Calculated properties

We ran r²SCAN+SOC on a Zn dopant on an In site (next to 3 P and 1 Sb) in In₂GaP₂Sb (Cm, no. 8) (on 1 of 12 sublattice sites) and found that its ΔE_sub is 0.2 eV. We ran r²SCAN+D3(BJ) on a Sn dopant on a Sc site (site 2 of 4) in Sr₃Sc₄O₉ (R3, no. 146) (on 1 of 8 sublattice sites) and found that its ΔE_sub is 6.8 eV. When a Cd dopant on a Ga site (site 4 of 5) in Ga₅AlNP₅ (Pm, no. 6) (on 1 of 10 sublattice sites) is calculated with SOGGA (remark: doubtful: it includes the strain energy of another functional's geometry), the ΔE_sub is 1.6 eV. When a F dopant on a S site (next to 2 Hf and 1 Zr) in a sheet of ordered Hf₀.₅Zr₀.₅SSe (on 1 of 12 sublattice sites) is calculated with PET-MAD-S 1.6 (machine-learned potential), the ΔE_sub is -2.5 eV. When a Ni dopant on a Ta site in Ta₂Co (I4/mcm, no. 140) (on 1 of 16 sublattice sites) is calculated with r²SCAN+rVV10, the ΔE_sub is 0.7 eV. We ran SevenNet-0 (machine-learned potential) on Mn substituting for Cu in Ru2NiCu (P4/mmm) (1 in 9) and found that its ΔE_sub is -0.2 eV. When a vanadium dopant on a Ti site in ZrTiCu (P4/nmm, no. 129) (on 1 of 8 sublattice sites) is calculated with PET-OMat-S (machine-learned potential), the ΔE_sub is 0.5 eV. We ran OFR2 on In substituting for Al in Mo3Al2C (P4132) (1 in 8) (remark: doubtful: it includes the strain energy of another functional's geometry) and found that its ΔE_sub is 1.1 eV. We ran AM05 on a Mo dopant on an In site in Pd₃In (Pm-3m, no. 221) (on 1 of 8 sublattice sites) (remark: doubtful: it includes the strain energy of another functional's geometry) and found that its ΔE_sub is 0.6 eV. When an In dopant on a Si site (site 1 of 3) in Y₂FePt₃Si₄ (C222, no. 21) (on 1 of 12 sublattice sites) is calculated with PBEsol, the ΔE_sub is 1.3 eV. When an In dopant on a Ga site in Mg₂Ir₅GaB₂ (P4/mbm, no. 127) (on 1 of 4 sublattice sites) is calculated with PET-MAD-S 1.6 (machine-learned potential), the ΔE_sub is 1.3 eV. When a B dopant on a C site in BeCN₂ (I-4m2, no. 119) (on 1 of 9 sublattice sites) is calculated with PBEsol, the ΔE_sub is 0.7 eV. When a Sb dopant on a Zn site (3-fold site) in CdZnSiO₄ (Cm, no. 8) (on 1 of 4 sublattice sites) is calculated with HSE06, the ΔE_sub is 2.4 eV. We ran HSE06 on a Cl dopant on a S site in AgInGeS₄ (I-4, no. 82) (on 1 of 20 sublattice sites) and found that its ΔE_sub is 0.5 eV. We ran vdW-DF-cx on Sn substituting for Pb in pyrite-type PbO2 (Pa-3) (1 in 16) (remark: doubtful: it includes the strain energy of another functional's geometry) and found that its ΔE_sub is -2.3 eV. When an In dopant on a Pd site in Ti₆PdAu (Pm-3, no. 200) (on 1 of 4 sublattice sites) is calculated with r2SCAN, the ΔE_sub is 0.4 eV. When an Au dopant on a Sn site in calcium orthostannate (Pbam, no. 55) (on 1 of 4 sublattice sites) is calculated with r2SCAN, the ΔE_sub is 5.9 eV. We ran r²SCAN+rVV10 on a Hg dopant on a Cu site (site 2 of 3) in Ag₃Cu₃P₂S₈ (P1, no. 1) (on 1 of 6 sublattice sites) (remark: doubtful: it includes the strain energy of another functional's geometry) and found that its ΔE_sub is 1.8 eV. We ran LDA on a Ta dopant on a Np site in NpSi₃ (P4/mmm, no. 123) (on 1 of 8 sublattice sites) (remark: doubtful: it includes the strain energy of another functional's geometry) and found that its ΔE_sub is 1.5 eV. We ran SevenNet-0 (machine-learned potential) on a Cl dopant on a F site (2-fold site) in CaAg₅F₈ (I-4, no. 82) (on 1 of 16 sublattice sites) and found that its ΔE_sub is 1.0 eV. When a W dopant on a Mo site (next to 2 Mo, 5 Se and 1 Te) in ordered MoSe₁.₅Te₀.₅ (Pm, no. 6) (on 1 of 8 sublattice sites) is calculated with HSE06+D3(BJ), the ΔE_sub is 0.4 eV. When a Na dopant on a Li site (site 1 of 2) in Li₂PbGeCl₆ (R3, no. 146) (on 1 of 6 sublattice sites) is calculated with r2SCAN, the ΔE_sub is 0.0 eV. We ran MACE-MPA-0 (machine-learned potential) on a Ba dopant on a Sr site (site 3 of 3) in Sr₅Au₄Ge (P4/mmm, no. 123) (on 1 of 20 sublattice sites) and found that its ΔE_sub is 0.1 eV. When Cu substituting for Ag in RhCo3PtAg (Cm) (1 in 6) is calculated with PET-OMat-S (machine-learned potential), the ΔE_sub is -0.5 eV. We ran SCAN+rVV10 on a Ba dopant on a Sr site in SrRuCoAs₂ (I-4m2, no. 119) (on 1 of 5 sublattice sites) (remark: doubtful: it includes the strain energy of another functional's geometry) and found that its ΔE_sub is -0.1 eV. When a Ge dopant on a Ga site in MgGa₂SnAs₄ (I-42m, no. 121) (on 1 of 8 sublattice sites) is calculated with PET-OMat-S (machine-learned potential), the ΔE_sub is 0.9 eV. When a Cl dopant on a S site (site 1 of 3) in a sheet of ordered ZrS₁.₅Se₀.₅ (on 1 of 18 sublattice sites) is calculated with PBEsol (remark: doubtful), the ΔE_sub is -0.5 eV. When a Sc dopant on a Ca site in calcium tellurate (P2/c, no. 13) (on 1 of 8 sublattice sites) is calculated with PBEsol, the ΔE_sub is -0.8 eV. We ran r²SCAN+SOC on a Sb dopant on a Se site in ordered PbS₀.₁₂₅Se₀.₃₇₅Te₀.₅ (R-3m, no. 166) (on 1 of 6 sublattice sites) (remark: doubtful: it includes the strain energy of another functional's geometry) and found that its ΔE_sub is 1.6 eV. When Ni substituting for Cu (site 3 of 4) in Rh2PdCu9 (P4/mmm) (1 in 36) is calculated with PBEsol, the ΔE_sub is 0.2 eV. When a Co dopant on a Ni site in ScNi₆Si₆ (P-31m, no. 162) (on 1 of 18 sublattice sites) is calculated with HSE06, the ΔE_sub is 0.6 eV. We ran PET-MAD-S 1.6+D3(BJ) (machine-learned potential) on an Al dopant on a Zn site (site 3 of 6) in Zn₆SeTe₅ (Cm, no. 8) (on 1 of 18 sublattice sites) and found that its ΔE_sub is 0.2 eV.